FePd2Zn(110) [P4/mmm, #123], film 5.9 angstroms in thickness by PBEsol -> density of states within about 0.2 eV of the Fermi level 0.648 states/eV per atom, spin polarisation near the Fermi level -57.80 %, largest spin moment on one atom 3.261 μB
Al4Ni2RhRu [P4/mmm, #123] by PBEsol+SOC -> density of states within about 0.4 eV of the Fermi level 0.446 states/eV per atom